Computed values

crystal & space group & case & method & remark & result \\
\hline
bare TiN(100) & - & reaction MoOF4 → MoOF3* + F*, 1.16 nm² cell & RPBE//r2SCAN+rVV10 & not checked against measurements & ΔE, separated reactants → adsorbed products -3.05 eV \\
homogeneous gas-phase protolytic reaction between SiHCl$_3$ and HCOOH producing SiHCl$_2$OCHO and HCl & - & - & ωB97X-D3(BJ) & - & distance between the newly bonded Si and O atoms in the first product 1.67 Å; Mayer bond order (MBO) of the newly formed Si–O bond in the first product 1.11; q_Si (Hirshfeld, product 1) 0.41 e; new H–Cl bond length in the second product 1.28 Å; Mayer bond index for the H-Cl bond formed in the second product 0.99 \\
tetragonal GeSi$_3$ & P$\bar{4}$m2 & substitutional Mn on the Si site (MnSi), ordered alloy, 2g site coordinated by 2 Si and 2 Ge, mean distance 2.38 Å & HSE06 hybrid DFT & less sure for a partly filled d or f shell; this method missed its lab check & (1+/0) donor level above the valence band 0.13 eV; (1+/0) donor level below the conduction band 0.79 eV; (0/1−) acceptor level above the valence band 0.46 eV; (0/1−) acceptor level below the conduction band 0.47 eV \\
InGaZnO$_4$ (amorphous) & - & O atom (bonded to 2 Ga and 1 Zn; 3.16 Å from the defect) at an O vacancy (charge +2; the missing O was bonded to 1 Ga and 2 Zn; nearest metals Zn at 2.6 Å, Zn at 2.8 Å, Zn at 2.9 Å, Ga at 2.9 Å and Ga at 3.5 Å) & HSE06 on r2SCAN geometries & such values missed their lab check; a learned potential made the glass & ¹⁷O quadrupole coupling C_Q (eQV_zz/h) 6.03 MHz \\